Si0.5Ge0.5(100)-(2×1), with one Cl on each dimer atom, etch step Cl2(g) → 2 Cl (together on the site's own Si), with the surface's Ge-Si (the named bond) and Si-Cl parted, and Ge-Cl formed (the first reaction of Cl2 near the Si-Ge back bond of (*Ge)(*Si)SiCl2; once the site has reacted with 1 Cl2), 1.22 nm² cell; HSE06-D3(BJ)//r²SCAN+rVV10 with a ωB97M-V cluster correction (remark: r2SCAN+rVV10 missed its lab check on barriers; a higher saddle may lie on the way; another bond may react more easily; includes the strain of a crowded layer; one random arrangement of the alloy); activation energy E_a, referenced to the adsorbed state 1.18 eV; energy of the TS referenced to the separated reactants 0.97 eV; reverse activation energy 3.30 eV; E_a,overall (largest rise from any state to a later one) 1.18 eV
zinc-blende GaP, defect pair of substitutional magnesium on the gallium site and substitutional cadmium on the gallium site, charge -1, spin 1/2, about Cs symmetry, nucleus: P with 3 Ga at 2.33 to 2.35 Å and 1 Mg at 2.48 Å, 3.89 Å from the atom with the most spin; HSE06 hybrid DFT (remark: the isotropic part lacks core polarization); ³¹P principal hyperfine coupling constant (smallest in magnitude) 17.2 MHz; ³¹P hyperfine parameter A_yy (principal value of intermediate magnitude) 18.5 MHz; largest-magnitude principal value of the ³¹P hyperfine tensor 110 MHz
hydrogen-passivated Si(100)-2×1 surface with a single H on every dimer atom, O atom (in C6H14O3V; bonded to V) of the adsorbed product of the step Si-H* + VO(OiPr)3 → Si-VO(OiPr)2* + iPrOH, adsorbate coverage of 0.85 per nm²; HSE06 ΔSCF on r²SCAN+rVV10 geometries (remark: not checked against measurements; the product may have lower forms; less sure, as electrons probably drifted into a level that the hole pulls down); core-level O 1s binding-energy shift (relative to O bonded to V in gaseous VO(OiPr)3) -1.44 eV
4H-SiC(0001), with one H on each top Si atom, etch step (*C)SiH3 → *CH + SiH2(g) (SiH2 leaving; once the site has reacted with 2 H2), 0.98 nm² cell; rev-vdW-DF2//r²SCAN+rVV10 (remark: r2SCAN+rVV10 missed its lab check on desorption; may include the relief of strain in an etched pit; on the hexagonally stacked one of this polytype's two terraces); net energy change of the reaction ending in isolated products 1.27 eV
GeO2(110) (rutile, initially clean) + 2.8 HCl(ads) per nm², removal of one surface atom as H2O(g), 1.07 nm² supercell; r²SCAN+rVV10 (remark: not checked against measurements; an upper bound; sensitive to the slab's thickness); ΔE_rem (minimum over sites found, any ligands supplied by the surface) 3.52 eV
fluorinated monoclinic HfO2(001), with 7.6 bridging F per nm², Cl atom (bonded to Hf of the surface) of reacted SiCl4 (split into Cl3Si (on Hf and O) and Cl (on Hf)), coverage 0.95 per nm²; r²SCAN ΔSCF on r²SCAN+rVV10 geometries (remark: its lab check passed, but had no case like this; one of several forms of this termination; the surface is metastable, as it has a lower form; other products may be lower); Cl 2p3/2 core ionization energy (relative to the vacuum level of the surface with no adsorbate, calibrated using one experimental peak) 203.65 eV
a-InGaO (In:Ga = 2:1), O atom (bonded to 4 In; 3.99 Å from the defect) at an O vacancy holding one H (charge -1; as H on metal; the missing O was bonded to 2 In and 1 Ga; nearest metals Ga at 1.9 Å, In at 2.1 Å, In at 2.3 Å, In at 3.2 Å and Ga at 3.3 Å); r2SCAN meta-GGA (remark: not checked against measurements; a learned potential made the glass; metals trap two of the electrons, and in HSE06 such forms are almost never as stable as charge +1; without the cell's charged background, about 0.2 eV higher per unit of positive charge; with the core hole its sign may differ); O 1s binding energy shift without final-state effects, relative to the O average in the defect-free film -0.09 eV; initial-state contribution to the O 1s binding energy shift, referenced to the same atom with no defect present 0.10 eV
diamond-cubic Ge (Fd-3m), Al on Ge's site next to C on Ge's site, in its lowest form at each charge; HSE06 hybrid DFT; Ω_rel for q = -1 with E_F at the valence-band maximum -27.1 Å³; V_rel (q = -1, E_F = CBM) -35.2 Å³; strain derivative of the defect formation energy, dE_f/dε, for biaxial tension in the (001) plane, q = -1, E_F at the VBM 159 meV/%; dE_f/dε (uniaxial stress ∥ [110], tensile ε > 0, q = -1, E_F = E_VBM) 78 meV/%
interstitial H near the interface of Al2O3 on cation-terminated In0.5Ga0.5As(001), 4.3 Å into the In0.5Ga0.5As from interface 1, the upper cation-terminated (001) face of In0.5Ga0.5As against Al2O3, bonded to 1 As at charge +1, bonded to 1 Ga at charge -1, Fermi level at the VBM of In0.5Ga0.5As, against H2 molecules; r2SCAN meta-GGA (remark: one site in one model; its depth differs with its charge; not checked against measurements); E_f (q = +1) 0.82 eV
rutile TiO2 (P42/mnm), Tc on Ti's site, charge -1, spin 1, about D2h symmetry, nucleus: Ti with 6 O at 1.93 to 1.99 Å, 3.58 Å from the atom with the most spin, mean of 4 alike; DD-PBE0 on HSE06 geometries (remark: not checked against measurements); e²qQ/h of ⁴⁷Ti -19.8 MHz
Ru(EtCp)2 adsorbed on bare TiN(111), ending in Ti, coverage 0.68 per nm², reacted: split into RuC14H16 (on Ti) and 2 × H (on Ti), 3 Ru-C and 3 C-H bonds opened and 1 Ru-H bond formed; vdW-DF2 (remark: the same calculation in r2SCAN+rVV10 missed its lab check; other products may be lower); reactive adsorption energy from the gas (negative if exothermic) -5.70 eV
Fe_i in amorphous HfO2, E_F at midgap; r²SCAN+rVV10 on r²SCAN geometries (remark: not checked against measurements; a learned potential made the glass); q of the most stable charge state 2 e
SiH3SiH2SiH2(ads) → SiH3SiH2(ads) + SiH2(ads) on mixed-terminated (Co/Si) CoSi2(110); RPBE//rev-vdW-DF2 (remark: a bond is so stretched that an adsorbate may be little more than its pieces; the barrier may be far too high, as the path may not begin at the reactant's lowest pose); energy barrier for the surface reaction from the adsorbed initial state 0.47 eV
Al-precovered Ru(0001) (13.8 Al per nm²) with adsorbed RuOF4, supercell area of 1.02 nm²; rev-vdW-DF2 (remark: an adsorbed state may be short-lived; it may split as it lands); shortest Ru-Al distance (adsorbate Ru, surface Al) 2.62 angstrom; shortest F-Al distance (adsorbate F, surface Al) 1.76 angstrom; shortest O-Al distance (adsorbate O, surface Al) 1.82 angstrom; longest intra-adsorbate Ru-F bond length 2.26 angstrom; d(Ru–O) in the adsorbate 2.04 angstrom
surface reaction Si3H8* → SiH3SiHSiH3* + H* on silicon-terminated NiSi2(111) precovered with 5.2 CH2CHCH2/nm², supercell area of 1.15 nm²; harmonic transition-state theory on optB88-vdW//rev-vdW-DF2 (remark: the same calculation in rev-vdW-DF2 missed its lab check on clean surfaces' barriers; the layer has a lower arrangement that the search missed; the surface itself rearranges; the layer rearranges into a lower form than its reference; the search may have missed a lower arrangement of the layer; the barrier may be too low, as DFT didn't follow the whole path); log10(reaction probability per collision from the gas) at 300 °C, site blocking by the layer ignored -12.6
rhombohedral perovskite AlLaO3, defect pair of an interstitial hydrogen atom and substitutional hafnium on the aluminum site, charge 0, atom: O with 1 Al at 1.85 Å, 1 Hf at 2.02 Å and 4 La at 2.55 to 3.00 Å, 2.0 Å from the defect; r²SCAN ΔSCF (remark: such values missed their lab check); E_B(O 1s) − E_B(O 1s, perfect crystal) 0.29 eV; O 1s initial-state CLS vs. defect-free bulk 0.40 eV; final-state term of the O 1s CLS (referenced to the defect-free bulk) -0.11 eV
Cu2O (Pn-3m), interstitial palladium atom; DD-RSH-CAM (remark: this charge state isn't settled); nearest-neighbour Pd–O distance, charge state +2 2.38 angstrom; nearest-neighbour Pd–O distance, charge state +1 2.38 angstrom; nearest-neighbour Pd–O distance, charge state 0 2.27 angstrom; nearest-neighbour Pd–Cu distance, charge state -1 2.40 angstrom
low quartz (SiO2), defect pair of substitutional tin on the silicon site and substitutional aluminum on the silicon site, charge +1, spin 1, about C1 symmetry, nucleus: O with 1 Si at 1.60 Å and 1 Al at 1.67 Å, 2.74 Å from the atom with the most spin; HSE06 hybrid DFT (remark: HSE06, which gave the structure, may spread the hole too far); ¹⁷O isotropic hyperfine coupling constant -2.81 MHz; ¹⁷O dipolar hyperfine coupling T (A∥ = a_iso + 2T) -5.58 MHz; ¹⁷O C_Q -3.17 MHz; electric field gradient asymmetry parameter 0.61; spin density integrated over the atom's Voronoi cell 0.094 electrons; s-orbital spin population in the atom's PAW sphere 0.002 electrons
crystalline InGaZnO4 (R3m) containing 7.7×10²⁰ cm⁻³ of substitutional Nb on 6.25% of the In positions, Ga–Zn layer-segregated crystal, periodically repeated neutral dopant, fixed undoped r2SCAN cell, 3m-symmetric site, no spin–orbit coupling; LAK on r²SCAN geometries (remark: not checked against measurements; another form is close in energy, and other methods may prefer it); mean energy of the lowest minority-spin Nb d level in the conduction band above the valence band edge 3.77 eV; onset of the lowest minority-spin Nb d-derived states in the conduction band above the VBM 3.72 eV; top of the lowest niobium d level, minority spin, in the conduction band, above the valence band edge 3.84 eV; filling of the lowest minority-spin Nb d level in the conduction band 0.0 %; Nb contribution to the lowest Nb d level in the conduction band, minority-spin channel 71 %
non-crystalline InGaZnO4 formed by cooling at 3 kelvin per picosecond, 12 non-hydroxyl O atoms (those within 4 Å of the defect) at interstitial H (charge +1; as a hydroxyl; nearest metals Ga at 2.3 Å, Ga at 2.6 Å, In at 2.8 Å, Zn at 2.9 Å and In at 3.0 Å); r2SCAN meta-GGA (remark: not checked against measurements; a learned potential made the glass; includes a lasting rearrangement of the glass; without the cell's charged background, about 0.2 eV higher per unit of positive charge); initial-state contribution to the mean oxygen 1s binding-energy shift from the same atoms in the absence of the defect -0.07 eV
V_O–S complex near the a-SiO2/a-InGaZnO4 interface, at a depth of 5.6 Å in amorphous SiO2 from interface 1; HSE06 hybrid DFT (remark: one site in one model; this method missed its lab check); Fermi level above the amorphous InGaZnO4 VBM at which charge states +1 and 0 have equal formation energy 2.53 eV
alpha-Al2O3, defect pair of substitutional chlorine on the oxygen site and substitutional carbon on the aluminum site, charge +1, spin 1/2, about C1 symmetry, nucleus: O with 1 C at 1.41 Å and 3 Al at 1.90 to 2.17 Å, 1.41 Å from the atom with the most spin; r²SCAN on HSE06 geometries (remark: in a test radical the isotropic part was over 25% off the all-electron value); ¹⁷O isotropic hyperfine coupling constant -37.8 MHz; ¹⁷O dipolar hyperfine coupling T (A∥ = a_iso + 2T) -11.6 MHz
gaseous Cu(acac)(py), name: (acetylacetonato)(pyridine)copper; G0W0@ωB97X-D3(BJ)//ωB97X-D3(BJ) (remark: not checked against measurements); ionization energy of occupied level 7, counted from the highest, degenerate levels grouped 10.3 eV; ionization energy of occupied level 8, counted from the highest, degenerate levels grouped 11.3 eV; ionization energy of occupied level 9, counted from the highest, degenerate levels grouped 11.5 eV; ionization energy of occupied level 10, counted from the highest, degenerate levels grouped 12.1 eV; ionization energy of occupied level 11, counted from the highest, degenerate levels grouped 12.2 eV; ionization energy of occupied level 12, counted from the highest, degenerate levels grouped 12.9 eV
(0001)-oriented beta-Si3N4 with surface concentrations of 6.0 NH2/nm2 and 6.0 NH/nm2, reaction N-Ti(NMe2)3* + N2H4 → N-Ti(NMe2)2(NHNH2)* + HNMe2 (co-reactant's ligand exchange; following N-H* + Ti(NMe2)4 → N-Ti(NMe2)3* + HNMe2; the grafted Ti is bonded to one NH of the surface), cell area 1.50 nm²; transition-state theory on HSE06-D3(BJ)//r²SCAN+rVV10 with a ωB97M-V cluster correction (remark: r2SCAN+rVV10 missed its lab check on barriers); base-10 log of the elementary-step rate constant, in s⁻¹, from the adsorbed initial state at 300 °C 4.6; base-10 log of the elementary-step rate constant, in s⁻¹, from the adsorbed initial state at 400 °C 5.9